DFT results

1. tetragonal Sc2CoIn (110) surface (P4/mmm), 8.9 Å film: r²SCAN magnetic moment 0.12 μB per atom
2. monoclinic NaMn3O6 (010) surface (C2/m), 4.2 Å film: r²SCAN magnetic moment 1.00 μB per atom
3. tetragonal MnNiCu2 (100) surface (I-4m2), 7.2 Å film: MS-B86bl magnetic moment 1.16 μB per atom
4. tetragonal MnPdNi4 (P4mm): MS-B86bl magnetic moment 1.16 μB per atom
5. cubic TiTaMnIr (F-43m): rMS-RPBEl (remark: doubtful) magnetic moment 0.00 μB per atom
6. monoclinic LaCu2F6 (110) surface (C2/m), 14.7 Å film: WC magnetic moment 0.11 μB per atom
7. trigonal FePd2O6 (P-31m): HSE12 magnetic moment 0.22 μB per atom
8. rhombohedral NdTlSe2 (11-20) surface (R-3m), 4.2 Å film: PBEsol+SOC (remark: not the ground state) magnetic moment 0.74 μB per atom